DFT results

We ran r²SCAN-L on ordered Hf0.5Ti0.5As0.5Sb0.5 (P3m1) (P3m1 site ordering, fraction of unlike pairs = 12%) (remark: doubtful: it includes the strain energy of another functional's geometry) and found that its relative energy E_rel (reference: P63mc ordering) is -51.05 meV/atom.